Formula & Symmetry & Functional & Θ$_{D}$ (elastic) [K] \\
\hline
WTiO$_{4}$ & Pnna & CHGNet 0.3.0 (machine-learned potential) & 416.9 \\